Computed values

At the WC level, BiO₅SbSi (space group Cm) (remark: doubtful: it includes the strain energy of another functional's geometry) shows an excess enthalpy over a mechanical mixture of Cmc21 Bi₂SiO₅ and Cmc21 Sb₂SiO₅ of 2.016 meV per atom.